We ran HSE06 on hexagonal ordered Mo₀.₇₅W₀.₂₅N in P6̄m2 and found that its volume per atom is 9.9 Å3/atom.
When tetragonal MgPt₂Ga intermetallic in I4/mmm is calculated with PBEsol, the volume per atom is 14.8 Å3/atom.